Computed values

r²SCAN+U predicts that ZnFe3O6 [P1, #1] has a formation energy of -1.54 eV per atom.
the RPA on the volume (on PBEsol's orbitals) predicts that Na2TiTeO6 [P2_1/c, #14] has a V_0 (RPA) of 10.95 Å^3/atom.